DFT results

w-Al0.67Sc0.33N(0001) capacitor (Pt(111) electrodes, shorted, V = 0), 8 cation planes thick, ordered alloy with zigzag chains of the rarer cation, fcc Pt strained to fit the film, abrupt single-domain model, polarized from bottom to top, with one added H atom in the top electrode, one per 55 Å², neutral cell / LDA on r2SCAN+rVV10 geometries (remark: not checked against measurements) / uncorrected formation energy of the extra H referenced to H2 at 0 K: -0.22 eV